Simulation summary

HSE06 predicts that the (11-20) surface of w-InN (film 10.6 angstroms in thickness) has a VBM depth below vacuum of 5.86 eV.
PET-OMat-S (machine-learned potential) gives Pt-site Ag (AgPt) in PtNiSi₂ (P4mm) (1/8 substitution) a ΔE_sub of 2.14 eV.
optB88-vdW gives SrLa (P-6m2) (remark: doubtful: it includes the strain energy of another functional's geometry) a ΔEf of 0.08 eV atom⁻¹.
HSEsol gives W₂Mo₂S₇Te (Cm) a calculated largest energy gap near the Fermi level of 1.268 eV and a calculated occupied-unoccupied gap of 1.268 eV.
r²SCAN+rVV10 gives neutral interstitial Se (Seᵢ) in ordered PtSe₁.₅Te₀.₅ (P-3m1) (periodic cell with 36 atoms) a DOS within ~0.4 eV of EF of 0.279 states/eV per atom.
LDA predicts that a neutral vacant Ge site (VGe) in 2H-Si₀.₅Ge₀.₅ (germanium-rich, 36 atoms/cell) (remark: doubtful: it includes the strain energy of another functional's geometry) has a ΔEf of 3.58 eV.
LDA gives the (100) surface of ZrO₂ (Pca2₁) (film 5.3 angstroms in thickness) a VBM depth below vacuum of 7.47 eV.
BLYP gives Si-site Sb (SbSi) (next to 4 Al, 2 In and 3 Mg) in MgInAl₂Si₂ (Pmn2₁) (1/8 substitution) (remark: doubtful: it includes the strain energy of another functional's geometry) a ΔE_sub of -0.18 eV.
PBEsol gives a (0001) film of Ti3In (about 7 Å thick, with Hf for the outermost In) a net spin moment of 0.41 μB/atom.
PET-OMAD-S (machine-learned potential) gives the (010) surface of ordered PtGe₀.₅Si₀.₅ (P2₁/m) (film 3.6 angstroms in thickness) a surface formation energy of 1.16 J/m2.
LDA predicts that an ultrathin sheet of monoclinic InSe (3-layer) has a VBM depth below vacuum of 5.69 eV.
revPBE predicts that an ultrathin sheet of ordered W₀.₅Mo₀.₅Te₂ (Cm) (1-layer) has a VBM depth below vacuum of 4.67 eV.
RPBE gives RbHInBP₂O₉ (P-1) (remark: doubtful: it includes the strain energy of another functional's geometry) a ΔEf of -1.97 eV atom⁻¹.
rev-vdW-DF2 gives an ultrathin sheet of FeOCl (Pmmn) (1-layer) (remark: not the ground state) a ΔEf of -1.03 eV atom⁻¹.
PBE gives the (10-10) surface of Hf₃CN₂ (P-3m1) (film 11.2 angstroms in thickness) an E_vac − EF of 3.79 eV.
PBE+D3(BJ) predicts that Bi substituting for Te in Ga4TeSe2S (P3m1) (1 in 4) has a ΔE_sub of 1.09 eV.
HSE03 predicts that the (111) surface of cubic Li₂S (film 13.2 angstroms in thickness) has an electron affinity of 1.03 eV.
Experiment gives Pb (fcc, Fm-3m) a mean surface energy of 0.61 J/m² (best value, extrapolated to 0 K). PBE predicts that the (0001) surface of hexagonal close-packed Pb (film 14.6 angstroms in thickness) has a surface formation energy of 0.32 J/m2.
MACE-MPA-0 (machine-learned potential) predicts that the (110) surface of Ni₂MnIn (Fm-3m) (film 8.6 angstroms in thickness) has a surface formation energy of 1.26 J/m2.
MACE-MPA-0 (machine-learned potential) gives the (110) surface of Sc₂AlN₃ (I4/mmm) (film 4.4 angstroms in thickness) a surface formation energy of 0.92 J/m2.
PBE predicts that NaYBi (I4/mmm) has a DOS within ~0.2 eV of EF of 0.621 states/eV per atom.
Measurements on Pd2Si (P-62m) find a formation enthalpy of -240 kJ/mol (298 K). r2SCAN predicts that Fe2P-type Pd₂Si (remark: doubtful: it includes the strain energy of another functional's geometry) has a ΔEf of -0.68 eV atom⁻¹.
r2SCAN predicts that an ultrathin sheet of Bi₂Sb₂Te₅Se has a calculated Eg of 1.02 eV.
PET-OMat-S (machine-learned potential) predicts that AlGa₂B₃N₆ (Cm) has an average volume per atom of 8.6 A^3/atom.